Ir2TaTi in No. 123 by HSE06 => calculated band gap 0.0 eV
FrLiPo in P4/nmm, (100) surface, 12.9 Å film by HSE06 => calculated band gap 1.9 eV
(11-20) CaP2Zr surface in No. 160, 3.8 Å thick film by HSE06 => calculated band gap 1.3 eV
AuKSe2 in No. 127 by HSE06 => calculated band gap 1.8 eV